Formula & Space group & Case & Functional & Remark & Result \\
\hline
Al3Ta & I4/mmm & (211) surface, outer planes as cut: Al/Ta/Al/Al at depths of 0.0/0.4/0.8/1.3 Å, axes: 3.8 × 3.8 × 8.6 Å & rev-vdW-DF2 & not checked against measurements & surface energy σ (at mid-range chemical potentials) 2.3 J m-2; surface energy σ (Al-poor limit) 2.3 J m-2; surface energy σ (Al-rich limit) 2.3 J m-2 \\
wurtzite-type Al$_{0.75}$Sc$_{0.25}$N with gallium substituted on 16.7% of the cation sites & - & (0001) film at -1% biaxial strain, one quasi-random Al28Sc12Ga8N48 cell, lowest unconstrained path found for polarization reversal in 48 formula units & r2SCAN meta-GGA & not checked against measurements & polarization switching barrier 84.3 meV per formula unit \\
V_O defect in amorphous In-Ga-Zn oxide, In/Ga/Zn = 3/1/2 & - & 168-atom sample no. 2 & r2SCAN meta-GGA & a learned potential made the glass; not checked against measurements & minimax barrier for long-range diffusion starting at the lowest-energy site, charge state +2 1.44 eV \\
Si$_{0.75}$Ge$_{0.25}$(001)/SiO$_{2}$ interface with Si$_{0.75}$Ge$_{0.25}$ pseudomorphically strained to Si & - & Si dangling bond (backed by two Si and one Ge, a model of the Pb1 centre) near the interface, 1.0 Å into the Si0.75Ge0.25 from interface 1, total charge 0, reaction: Si• + HCl → Si-Cl + H & LC-ωPBE & one path at one site in one model; a route with other bond changes is lower; not checked against measurements & activation barrier in the forward direction 1.85 eV; energy of the transition state relative to the final state 0.63 eV \\